DFT results

Q: What does phonons alone in r2SCAN, at 300 K give for Sc3As2S (space group Immm, No. 71)?
A: The electron mean free path λ at room temperature (r2SCAN, with any SOC correction) is 11.5 nm and the phonon-limited electrical resistivity at room temperature (r2SCAN, including any spin-orbit correction) is 16.70 uOhm cm.

Task: estimate the the Boltzmann equation for a metal (on r2SCAN's electron-phonon coupling, with PBEsol's spin-orbit correction) result for TaBSe (space group R-3m).
Answer: electron mean free path λ at room temperature (r2SCAN, with any SOC correction) 10.1 nm, phonon-limited electrical resistivity at room temperature (r2SCAN, including any spin-orbit correction) 50.34 uOhm cm, ρ(300 K) for 8 nm × 8 nm wire (r2SCAN, SOC-corrected where applicable) 50.8 uOhm cm, Drude momentum relaxation time of electrons at room temperature in r2SCAN, with any spin-orbit coupling correction included 15.6 fs, resistivity anisotropy ρ_max/ρ_min 84.12 and minimum eigenvalue of the electron-phonon resistivity tensor ρ_e-ph at room temperature 33.76 uOhm cm

Task: estimate the the Boltzmann equation for a metal (on r2SCAN's electron-phonon coupling, with PBEsol's spin-orbit correction) result for Zr5Sn2C3 (space group R-3m, No. 166).
Answer: electron mean free path λ at room temperature (r2SCAN, with any SOC correction) 10.9 nm, phonon-limited electrical resistivity at room temperature (r2SCAN, including any spin-orbit correction) 17.49 uOhm cm, ρ(300 K) for 8 nm × 8 nm wire (r2SCAN, SOC-corrected where applicable) 26.5 uOhm cm, Drude momentum relaxation time of electrons at room temperature in r2SCAN, with any spin-orbit coupling correction included 14.6 fs, resistivity anisotropy ρ_max/ρ_min 3.31 and minimum eigenvalue of the electron-phonon resistivity tensor ρ_e-ph at room temperature 13.42 uOhm cm

Task: estimate the phonons alone in r2SCAN, at 300 K result for Sc6SeS5 (space group C2/m, No. 12).
Answer: electron mean free path λ at room temperature (r2SCAN, with any SOC correction) 3.3 nm and electron-phonon resistivity ρ_e-ph at room temperature 45.01 uOhm cm

Q: What does the Boltzmann equation for a metal (on r2SCAN's electron-phonon coupling, with PBEsol's spin-orbit correction) give for Hf2Ge (space group I4/mcm, No. 140)?
A: The electron mean free path λ at room temperature (r2SCAN, with any SOC correction) is 9.4 nm, the phonon-limited electrical resistivity at room temperature (r2SCAN, including any spin-orbit correction) is 24.46 uOhm cm, the ρ(300 K) for 8 nm × 8 nm wire (r2SCAN, SOC-corrected where applicable) is 21.3 uOhm cm, the Drude momentum relaxation time of electrons at room temperature in r2SCAN, with any spin-orbit coupling correction included is 14.3 fs, the resistivity anisotropy ρ_max/ρ_min is 2.54 and the minimum eigenvalue of the electron-phonon resistivity tensor ρ_e-ph at room temperature is 14.58 uOhm cm.

Task: estimate the phonons alone in r2SCAN, at 300 K result for Zr4Zn2O (space group C2/m, No. 12).
Answer: electron mean free path λ at room temperature (r2SCAN, with any SOC correction) 1.8 nm and electron-phonon resistivity ρ_e-ph at room temperature 84.45 uOhm cm

Q: What does the Boltzmann equation for a metal (on r2SCAN's electron-phonon coupling, with PBEsol's spin-orbit correction) give for Ta3Re (space group Fm-3m, No. 225)?
A: The electron mean free path λ at room temperature (r2SCAN, with any SOC correction) is 8.6 nm, the electron-phonon resistivity ρ_e-ph at room temperature is 8.62 uOhm cm, the ρ(300 K) for 8 nm × 8 nm wire (r2SCAN, SOC-corrected where applicable) is 17.4 uOhm cm, the Drude momentum relaxation time of electrons at room temperature in r2SCAN, with any spin-orbit coupling correction included is 10.6 fs, the ρ_max/ρ_min over directions (r2SCAN, SOC-corrected where applicable) is 1.00 and the lowest principal value of ρ_e-ph at room temperature from r2SCAN with any correction for spin-orbit interaction is 8.62 uOhm cm.

Task: estimate the phonons alone in r2SCAN, at 300 K result for Ca3Mg2Zn9 (space group Immm, No. 71).
Answer: electron mean free path λ at room temperature (r2SCAN, with any SOC correction) 8.4 nm and electron-phonon resistivity ρ_e-ph at room temperature 21.98 uOhm cm